First-principles data

We ran CCSD(T) at the basis limit on the COF$_{2}$ + H$_{3}$Si–OCH$_{3}$ exchange reaction and found that its net energy change on reaction is -1.007 eV.